Computed values

crystal & case & functional & kinetic energy of the Al along the normal (at 67.09 fs) [eV] & kinetic energy of the Al along the normal (at 84.18 fs) [eV] & kinetic energy of the Al along the normal (at 99.18 fs) [eV] \\
\hline
O-modified Al(110) (6.7 O nm⁻² added to the bare surface) & recoil ejection of Al from the surface, kick along the outward normal to the Al atom, which has 7 Al-Al and 4 Al-O bonds to the surface and lies 1.75 Å below the highest atom, 0.90 nm² cell at 0 K, one trajectory after a recoil of 8.683 eV & r2SCAN molecular dynamics & 1.55 & 1.18 & 1.03 \\